Calculated properties

compound & space group & system & theory & remark & result \\
\hline
β-Si3N4(0001) with a mixed termination of 6.0 NH and 6.0 F per nm² & - & etch step (*N)2SiF2 + HF(g) → (*N)SiF3 + *NH (HF breaking the Si-N back bond; once the site has reacted with 1 HF; the site also has a dative bond to *NH2), 1.50 nm² cell & r²SCAN+rVV10 & charges from the smooth valence density & q_Bader(reacting N) at the TS -2.16 e; q_Bader(reacting Si) at the TS 3.17 e; q_Bader(reacting F) at the TS -0.78 e; q_Bader(reacting H) at the TS 0.58 e \\
[TiF(OH)(H2O)4]²⁺ + HF ⇌ [TiF2(H2O)4]²⁺ + H2O in water & - & - & ωB97M-V/SMD//B3LYP-D4 with 12 explicit outer waters & not checked against measurements, and ωB97M-V/SMD's mean absolute error on binding constants is 1.8 log units; a structure keeps a stray imaginary mode & log10 equilibrium constant (25 °C) 0.8; ΔrG⦵(25 °C) -4.3 kJ/mol \\
ordered Hf0.5Zr0.5O2 & Pc & oxygen–zirconium divacancy, polar orthorhombic phase, Hf and Zr in alternate (001) planes, charge -1, spin 1/2, on the O site with 1 Hf and 2 Zr at a mean 2.11 Å, about C1 symmetry, nucleus: Zr with 8 O at 2.04 to 2.73 Å, 2.73 Å from the atom with the most spin & HSE06 & this charge is never the stable one & CQ(⁹¹Zr) -23.4 MHz; asymmetry parameter η 0.66; net unpaired spin inside the atomic Voronoi polyhedron -0.008 electrons; local s-channel spin population (PAW-sphere projection) -0.001 electrons; integrated d spin density inside the atomic PAW sphere -0.005 electrons \\
CF3SO3H → CF3SO3 + H (gas phase) & - & parent molecule: trifluoromethanesulfonic acid & PBE0-D3(BJ)//ωB97X-D3(BJ) & not checked against measurements & BDE at 0 K 4.45 eV \\
neutral Ca atom interacting with a neutral Ba atom in vacuum & - & lowest electronic state found, relative to the separate atoms & scalar-relativistic MP2 & not checked against measurements & two-body interaction energy at 1 Å separation 193.5 eV; two-body interaction energy at 1.1 Å separation 132.9 eV; two-body interaction energy at 1.2 Å separation 92.51 eV; two-body interaction energy at 1.3 Å separation 66.50 eV; two-body interaction energy at 1.4 Å separation 48.07 eV; two-body interaction energy at 1.5 Å separation 35.02 eV \\
trisilylamine adsorbed on Ru(0001), with a full layer of H in fcc hollows & - & coverage 0.99 per nm², intact & r²SCAN+rVV10 & - & substrate deformation energy E_def,sub 0.00 eV; adsorbate preparation energy 0.05 eV; adsorbate-slab interaction energy, excluding deformation energies -0.63 eV; ΔEc,nl on adsorption (nonlocal dispersion term) -0.47 eV \\
a 6-layer stack of MoSe2 in AbA BcB AbA BcB AbA BcB stacking & - & sites lettered from the bottom, anions in capitals & r²SCAN+rVV10 & not checked against measurements & wavefunction weight on layer 6 from the bottom at the valence band edge Ev 3 %; CB edge position (0.56 of the way from the zone centre to K) vs. top vacuum level -4.166 eV; layer-projected weight of the conduction band minimum (CBM) on layer 1 from the bottom 6 %; layer-projected weight of the conduction band minimum (CBM) on layer 2 from the bottom 15 %; layer-projected weight of the conduction band minimum (CBM) on layer 3 from the bottom 30 %; layer-projected weight of the conduction band minimum (CBM) on layer 4 from the bottom 24 % \\
layer of (001)-oriented m-HfO2 with an amorphous SiO2 underlayer & - & O atom (bonded to 1 Si at 1.61 Å and 2 Hf at 2.25 to 2.31 Å; 4.6 Å from the defect's centre; 0.2 Å into the monoclinic HfO2 from the interface) at an O vacancy with 2 La in place of 2 Hf beside it (charge -1; spin moment 1 μB; 0.9 Å into the monoclinic HfO2 from the interface) in a stack & PBEsol ΔSCF on HSE06 geometries & atoms' shifts narrowly missed their lab check; one small model of the interface; the mean of any spin-split line; includes a wider rearrangement of the stack & O 1s BE shift vs. the same atom without the defect -0.17 eV \\
the reactant complex of the gas-phase ligand exchange Al(CH3)2Cl + BH3 → AlH(CH3)Cl + BH2CH3 & - & singlet & ωB97X-D3(BJ) & - & ΔS with respect to the free reactants at 298 K and 1 bar -149.8 J/(mol K); Al–B bond length (additional bond between the reactants) 2.44 Å; Mayer bond order of the extra aluminum–boron bond connecting the two reactant fragments 0.17; Cl–B bond length (additional bond between the reactants) 1.99 Å; Mayer bond order of the extra chlorine–boron bond connecting the two reactant fragments 0.67; Hirshfeld group charge Q of the atoms originating from the first reactant 0.17 e \\
the reaction Ni(iPr-amd)2* → Ni(CH3CH(CH3)NC(CH2)NCH(CH3)CH3)(iPr-amd)* + H* on Ni/Si-terminated NiSi(111) & - & iPr-amd: N,N'-diisopropylacetamidinate & harmonic transition-state theory on RPBE//rev-vdW-DF2 & - & log10 k_fwd (s⁻¹) at 200 °C -1.4; log10 k_fwd (s⁻¹) at 300 °C 1.0; log10 k_fwd (s⁻¹) at 400 °C 2.6; log10 of the reverse rate constant in s⁻¹ at 300 °C, per site at unit coverages -6.0; log10 of the reactive sticking probability at 300 °C -20.3 \\
4H-SiC & - & substitutional Be on the C site, on the quasi-cubic site of C, net spin 2 μB at charge +2 and 3 μB at charge +1, in a metastable form at charge +2 & HISS & it has rearranged away from the named sites; one charge is never the lowest (negative U) & ΔQ (+2/+1) 6.00 amu^½ Å; ΔR_max between charge states +2 and +1 1.80 Å \\
gas-phase reaction HfI4 + Si(O)(OSiH3)2 → Hf(OSiI(OSiH3)2)I3 & - & second reactant: a molecular model of a silanone, which is an Si=O; surface modeled: silica & collision theory for hard spheres 5 Å across & not checked against measurements; no saddle was found, and the real rate may be far lower & upper-bound log₁₀[k∞(100 °C)/(cm³ molec⁻¹ s⁻¹)] -9.7; upper-bound log₁₀[k∞(200 °C)/(cm³ molec⁻¹ s⁻¹)] -9.6; upper-bound log₁₀[k∞(300 °C)/(cm³ molec⁻¹ s⁻¹)] -9.6; upper-bound log₁₀[k∞(400 °C)/(cm³ molec⁻¹ s⁻¹)] -9.6 \\